BaNiGe3 (#107) by DFT-r2SCAN -> ΔH_f -0.4 eV atom⁻¹